Co5 Ir1 Mo1 W1 [Amm2] by SCAN (remark: doubtful: it includes the strain energy of another functional's geometry) => energy of formation -0.04 eV/atom
Al1 Ga2 O6 Sc1 [Cm] by WC (remark: doubtful: it includes the strain energy of another functional's geometry) => energy of formation -2.49 eV/atom
Ge1 O4 Zr1 [Pmmn] by GGA-PBEsol (remark: doubtful: it includes the strain energy of another functional's geometry) => energy of formation -2.38 eV/atom
As4 Si3 [P31c] by RPBE+D3 (remark: doubtful: it includes the strain energy of another functional's geometry) => energy of formation 0.12 eV/atom